Calculated properties

[revPBE] rhombohedral BaTiO3 (R3m) (remark: doubtful: it includes the strain energy of another functional's geometry): energy relative to the P4mm structure = -3.62 meV/atom